Simulation summary

rev-vdW-DF2 gives GeBi3SbS7 (P3m1) a theoretical minimum direct band gap of 0.529 eV.